Crystal & Symmetry & Case & Theory & Surface energy γ [J/m2] \\
\hline
hexagonal Ni2In & P63/mmc & (11-20) surface, no spin & r²SCAN & 1.37 \\
In$_{3}$Li$_{3}$SiTe$_{4}$Se$_{4}$ & Pc, No. 7 & (100) surface plane & r2SCAN+rVV10 & 0.44 \\